BaIr2Ga5 intermetallic in Immm, #71, +4.5% shear strain between [001] and [100] | vdW-DF-C09 | N(E) within ~0.2 eV of EF: 0.420 states/eV per atom
VTi2S2Se4 in P3m1, #156 | v2-sregTM | N(E) within ~0.2 eV of EF: 0.247 states/eV per atom | spin polarization near the Fermi level: 1.68 % | largest on-site spin moment: 1.038 μ_B
potassium scandium ruthenium oxide (KScRu2O6) in P4/mmm, #123 | AM05 | N(E) within ~0.2 eV of EF: 0.590 states/eV per atom
Be2Zn3SSe4 in I-4m2, #119 | DFT-LDA | hole conductivity effective mass (directional harmonic mean): 0.330 m₀
CrPt2Cd intermetallic in P4/mmm, #123, -2.4% uniaxial strain along [110] | r2SCAN meta-GGA | magnetic moment: 0.0 μB/atom
titanium molybdenum carbide (Ti3MoC4) in R-3m, #166 | DFT (PBEsol) | formation enthalpy: -0.7 eV atom⁻¹
iron boride (Fe3B) in I-42m, #121, +3% biaxial strain in the (001) plane, other dimensions held | PET-OMat-S (machine-learned potential) | strain energy: 20.47 meV atom⁻¹ | mean biaxial stress (tension positive): 10.71 GPa
BaTiO3 in P21/m | DFT-LDA | hole conductivity effective mass (directional harmonic mean): 1.740 m₀